W2ReO9 [P-3m1] (+2.4% biaxial strain in the (0001) plane) was studied in DFT-PBEsol, where its unit-cell parameter a equals 5.496 angstrom, its length of lattice vector c equals 6.381 angstrom, its volumetric mass density equals 6.943 g/cm³, its average nearest-neighbor distance equals 1.898 angstrom, its minimum first-shell coordination distance d_min of O equals 1.892 angstrom and its largest O–ligand distance in the first coordination shell equals 1.931 angstrom.

BaB2SnO6 [R-3] (on the lattice of BaB2TiO6) was studied in DFT-PBEsol, where its average nearest-neighbor distance equals 1.563 angstrom and its average distance from the Sn site to its 6 nearest neighbors equals 2.024 angstrom.